First-principles data

rev-vdW-DF2 gives the band of the Si-O stretch of O bonded to Ru and Si (one mode per cell) at the reacting site before the step O-H* + O-Ru(C5H5)* → (O)2Ru* + CpH (earlier: RuCp2 binds at O-H and loses Cp as CpH) on amorphous SiO2 slab bearing 4.1 OH per square nanometer of surface (1.5 nm² surface cell) (remark: such values missed their lab check in r2SCAN+rVV10; one small patch, and a learned potential made the glass) a harmonic wavenumber of 1054 cm-1.